Calculated properties

Ti5Ge3/4H-SiC(0001) interface / r2SCAN with HSE06 band edges (remark: this method failed its lab check) / Schottky barrier height for electrons: 0.91 eV / Schottky barrier height for holes: 2.23 eV
PdTe2 on GaN(10-10) / r2SCAN / specific interface energy γi: 1.45 J m-2
P63/m Ti3Se4(10-10) on Pnnm Pd2B(110) / r2SCAN+rVV10 / work of separation: 1.74 J m-2 / closest atomic contact across the interface: 2.56 Å / work function of the film minus that of the substrate: -0.76 eV
Ba2HfS4(001) (I4/mmm) on KPrS2(0001) (R-3m) / r2SCAN+rVV10 / work of separation: 0.22 J m-2 / closest atomic contact across the interface: 3.09 Å / interface dipole: 0.72 eV
I4122 CdAs2(110) on Pnma Sn2S3(001) / r2SCAN+rVV10 with HSE06 band edges / valence band offset Ev(film) − Ev(substrate): 0.75 eV / conduction band offset Ec(film) − Ec(substrate): 0.43 eV
Ti2AlN on GaN(000-1) / r2SCAN with HSE06 band edges (remark: this method failed its lab check) / Schottky barrier height for electrons: -0.10 eV / Schottky barrier height for holes: 3.25 eV
P-4m2 InGaP2(112) [zincblende (110)] on I-42d CuInSe2(110), fit 2 / r2SCAN+rVV10 with HSE06 band edges (remark: not checked against measurements) / valence band offset Ev(film) − Ev(substrate): -0.17 eV / conduction band offset Ec(film) − Ec(substrate): 0.87 eV
amorphous B2Si2O7 on monolayer MoS2 / dielectric-dependent PBE0 (remark: a learned potential made the glass; this method failed its lab check) / theoretical insulator band gap: 10.426 eV
Y2MoO6(010) (C2/c) on AlN(11-20) (P63mc) / r2SCAN+rVV10 / work of separation: 2.97 J m-2 / closest atomic contact across the interface: 1.75 Å / interface dipole: 0.58 eV
Pm-3n Nb3Pt(110) on Pnma YCrO3(100) / r2SCAN+rVV10 with HSE06 band edges (remark: this method failed a lab check: a barrier's change between two metals on one substrate) / Schottky barrier height for electrons: 2.26 eV / Schottky barrier height for holes: 2.18 eV
LiPb(01-12) (R-3m) on As2Se3(010) (P21/c) / r2SCAN+rVV10 (remark: this method failed a lab check: work of separation) / work of separation: 0.54 J m-2
InP(111)B (F-43m) on AlAs(111)A (F-43m), lattice match 3 / r2SCAN+rVV10 / work of separation: 2.64 J m-2 / minimum atom–atom separation across the interface: 2.37 Å / interface dipole: 0.44 eV
PdHg(111) (P4/mmm) on ErNiSb(110) (F-43m) / r2SCAN+rVV10 / closest atomic contact across the interface: 2.57 Å / interface dipole: 0.82 eV
ZnTe(110) (F-43m)/MgTi2O5(001) (Cmcm) heterostructure / r2SCAN+rVV10 with HSE06 band edges / valence band offset Ev(film) − Ev(substrate): 2.25 eV / conduction band offset Ec(film) − Ec(substrate): -0.17 eV
Sr(0001) (P63/mmc) on Ba3As2O8(0001) (R-3m) / r2SCAN+rVV10 (remark: this method failed a lab check: work of separation) / work of separation: 0.40 J m-2
I4/mmm TiGa3(101) on P41212 TeO2(100) / r2SCAN+rVV10 with HSE06 band edges (remark: this method failed a lab check: a barrier's change between two metals on one substrate) / Schottky barrier height for electrons: 1.35 eV / Schottky barrier height for holes: 2.77 eV